Computed values

rhombohedral InAsF$_{6}$ in #148 was studied in r²SCAN+rVV10, where its volume equals 14.4 Å³ per atom.

Within r²SCAN+U+rVV10, cubic LiCuO$_{2}$ in #227 is found to have a volume of 8.4 Å³ per atom.